Simulation summary

Rh2SnSi in P21/c; r2SCAN; computed band gap 0.00 eV
AgInO8S2 in C2/m; r2SCAN; elastic constant (C11) 75.5 GPa; elastic constant (C12) 38.7 GPa; elastic constant (C13) 24.8 GPa; elastic constant (C22) 140 GPa; elastic constant (C23) 45.1 GPa; elastic constant (C33) 63.0 GPa